Crystal	Symmetry	Case	Method	Remark	Result
Cd2HfTiO6 (cadmium hafnium titanium oxide)	R3, no. 146	-	vdW-DF2	-	directionally averaged hole effective mass (harmonic mean) 1.938 m₀
AsBrGa2	Pmn2_1, no. 31	-	PBEsol	-	directionally averaged hole effective mass (harmonic mean) 0.823 m₀; Hill-averaged shear modulus GH 9.31 GPa; polycrystalline Young's modulus (Hill) 25.12 GPa; highest Γ-point phonon frequency of the simulation cell 287.5 cm-1; ν_VRH 0.349; polycrystalline longitudinal sound velocity 3.031 km/s
Li2BrCl	P4/mmm	-	PBEsol	-	directionally averaged hole effective mass (harmonic mean) 1.157 m₀
GeO4Zr	P4/nbm, no. 125	-	AM05	doubtful	directionally averaged hole effective mass (harmonic mean) 2.152 m₀
Sc3GaIn2N6 (scandium gallium indium nitride)	Pm, no. 6	-	RPBE	doubtful	directionally averaged hole effective mass (harmonic mean) 0.664 m₀
YTaO4	P21	-	RPBE	-	directionally averaged hole effective mass (harmonic mean) 1.843 m₀
Ga2STe	R3m, no. 160	freestanding sheet, 2L	rev-vdW-DF2	doubtful: the gap is so narrow that the bands may be inverted	directionally averaged hole effective mass (harmonic mean) 0.185 m₀
YInAlN3	Imm2	-	PBE	-	directionally averaged hole effective mass (harmonic mean) 0.425 m₀
Y3ScSi6N8O6	Cm	-	LDA	-	directionally averaged hole effective mass (harmonic mean) 1.455 m₀
BiSbSe2Te	R3m, no. 160	-	RPBE+D3	-	directionally averaged hole effective mass (harmonic mean) 0.261 m₀
La4ScIn3O12	P-1	-	PBE	doubtful	directionally averaged hole effective mass (harmonic mean) 2.977 m₀
NaLi3Nb4O12 (sodium lithium niobium oxide)	R3, no. 146	-	rSCAN	doubtful	directionally averaged hole effective mass (harmonic mean) 2.773 m₀